calcium peroxide (space group No. 15); r2SCAN meta-GGA; valence-band hole effective mass at an angle of 16° to a 1.6 m₀; m*_h,b 4.2 m₀; hole effective mass at 16° from the normal to the ab plane 5.4 m₀
UMgAgS4 (space group No. 74); r2SCAN meta-GGA; effective mass of holes in the c direction 1.3 m₀; hole effective mass along a 4.5 m₀; m*_h,b 4.6 m₀
tungsten oxytetrachloride (space group No. 79); r2SCAN+rVV10; m* of holes parallel to the (001) plane 7.6 m₀; effective mass of holes in the c direction 31 m₀
RaCs6Br8 (space group No. 148); r2SCAN+rVV10; m* of holes parallel to the (001) plane 9.3 m₀
WFeLi2O6 (space group No. 1); r2SCAN+U; effective hole mass at 13 degrees from the direction perpendicular to the a–c plane 1.3 m₀; valence-band hole effective mass at an angle of 9° to a 4.2 m₀; m_h* (9° from c) 7.0 m₀
magnesium cyanamide (space group No. 166); r2SCAN meta-GGA; m* of holes parallel to the (001) plane 1.7 m₀; effective mass of holes in the c direction 1.4 m₀
W2CrSe2S4 (space group No. 160); r2SCAN+rVV10; m* of holes parallel to the (001) plane 0.73 m₀; effective mass of holes in the c direction 1.2 m₀
ZrSrSi2O7 (space group No. 5); r2SCAN meta-GGA; effective hole mass 4° away from the [10−1] direction 2.5 m₀; effective hole mass 19° away from the [101] direction 5.0 m₀; m*_h,b 7.2 m₀